DFT results

r²SCAN gives F on O's site next to S on O's site in α-quartz SiO2 in P3221 (net spin 1 μB at charge 0 and 0 μB at charge -1, in a metastable form at charge -1) (remark: one charge is never the lowest (negative U); one vibration describes it poorly; such values missed their lab check) a HR factor, q = 0, starting at the q = -1 geometry of 110, a ħΩ (charge 0, 0/-1 configuration coordinate) of 21 meV, a HR factor, q = -1, starting at the q = 0 geometry of 53, a ħΩ (charge -1, 0/-1 configuration coordinate) of 27 meV and a photoluminescence linewidth at 0 K for recombination of a valence-band hole with the defect in charge state -1 of 0.61 eV.